Computed values

Q: What does r2SCAN meta-GGA give for Si_i at a pure-edge threading dislocation with b = 1/3⟨11-20⟩ in CSi (P63mc, No. 186) (4H, Burgers vector b = 1/3⟨11-20⟩, dislocation line ∥ [0001], (1-100) glide plane, most stable core found, one defect every 10.1 Å along the dislocation) (remark: not checked against measurements)?
A: The core-site defect level (+1/0) above bulk E_v is 1.03 eV, the +3/+2 charge-state transition energy in the bulk crystal, away from the dislocation, referenced to the bulk valence band edge is 0.54 eV and the +2/0 charge-state transition energy in the bulk crystal, away from the dislocation, referenced to the bulk valence band edge is 1.80 eV.

Task: estimate the r2SCAN meta-GGA result for Se_Si at a Lomer edge dislocation in Si (Fd-3m, No. 227) (Burgers vector 1/2⟨110⟩, line along ⟨110⟩, glide plane (001), core structure: 5/7 ring, one defect per 15.4 Å of line) (remark: not checked against measurements; the crystal between the cell's cores is strongly sheared).
Answer: core-site defect level (+1/0) above bulk E_v 0.34 eV, +2/+1 charge-state transition energy in the bulk crystal, away from the dislocation, referenced to the bulk valence band edge 0.23 eV and +1/0 charge-state transition energy in the bulk crystal, away from the dislocation, referenced to the bulk valence band edge 0.58 eV